Calculated properties

| crystal | space group | method | result |
|---|---|---|---|
| tetragonal MgVPd14 | P4/mmm | r²SCAN | D(E) averaged from about 0.4 eV below to about 0.4 eV above EF 1.124 states/eV per atom; DOS spin polarization near EF 20.31 %; maximum atom-resolved spin moment 1.692 Bohr magnetons |
| monoclinic Nb3Co4Ag | C2/m | GGA-PBEsol | net spin moment 0.23 μB/atom |